DFT results

Formula, Space group, Case, Method, Result
AuMn2NiSb2, R3m, +0.5% (0001) biaxial strain, GGA-PBE, mean density of states in a window of roughly ±0.2 eV centred on EF 0.238 states/eV per atom; spin polarisation of the electronic states near the Fermi level 50.87 %; maximum spin magnetic moment on a single atom 4.052 μ_B; strain energy 0.370 meV/atom; average in-plane stress (tensile positive) 0.717 GPa
GeSn, R-3m, -, rev-vdW-DF2, mean density of states in a window of roughly ±0.2 eV centred on EF 0.198 states/eV per atom; average band velocity magnitude at EF 5.192 10⁵ m/s
As4Ga3PSb2, R3m, same cell size and shape as Ga3Al2PAs4, GGA-PBE, mean density of states in a window of roughly ±0.2 eV centred on EF 0.449 states/eV per atom
Cd2SeTe, P4/mmm, -, GGA-PBEsol, mean density of states in a window of roughly ±0.2 eV centred on EF 0.321 states/eV per atom; average band velocity magnitude at EF 4.887 10⁵ m/s